First-principles data

TM predicts that Fe2InSi [P4/mmm] (spins ferromagnetic) has a DOS within ~0.4 eV of EF of 0.904 states/eV per atom, a near-EF spin polarization of -43.07 % and a highest spin magnetic moment among all atomic sites of 0.807 Bohr magnetons.
GGA-PBEsol gives Rh2MoTa [P4/mmm] a DOS within ~0.4 eV of EF of 0.711 states/eV per atom.